Computed values

* amorphous InGaZnO4, Ga atom (bonded to 4 O at 1.80 to 1.88 Å) (the 3rd highest in coupling of 3 such), defect-free, quenched sample 3: HSE06 on r2SCAN geometries (remark: such values missed their lab check; a learned potential made the glass) ⁷¹Ga NMR quadrupolar coupling parameter C_Q -13.7 MHz